Computed values

With revTPSS, we obtain for CdSnZnO3 in Pmm2 an average volume per atom of 17 A^3/atom.